Computed values

- Ge7C (R3m), neutral C vacancy, under -1.6% of biaxial strain in the (111) plane, 32-atom cell: DFT (LDA) DOS near E_F (about ±0.4 eV) 0.303 states/eV per atom
- Nb₄V₂Mo₃ (101̄0) surface (P3̄m1, No. 164), 3.9 Å thick layer: HISS work function 4.0 eV
- TiV₃C₂P₂ (P3m1, No. 156), S_P center (next to 3 Ti and 3 V), 1 out of 8: DFT-HSE06 ΔE_sub -0.3 eV
- Zr₄NiGe (I422, No. 97): DFT-PBEsol DOS near E_F (about ±0.4 eV) 1.094 states/eV per atom